Simulation summary

[Zr(C2O4)(H2O)6]2+ (solvent: water), dodecahedral, singlet, ligand bound by 2 carboxyl O; ligand, in any protonation state: oxalate
functional: ωB97M-V/SMD//B3LYP-D4 with no outer waters
Zr charge in Knizia's intrinsic atomic orbital scheme: 1.85 e
intrinsic atomic orbital charge on the oxalate ligand: -1.23 e
mean IAO partial charge on the H₂O ligands: 0.23 e
maximum hydrogen IAO charge: 0.452 e

dissociative electron ionisation of an isolated TeO2(OH)2 molecule into TeO(OH)2⁺, atomic oxygen and 2 outgoing electrons
functional: B2GP-PLYP-D3(BJ)//ωB97X-D3(BJ)
remark: not checked against measurements
0 K thermochemical limit for the reaction: 12.16 eV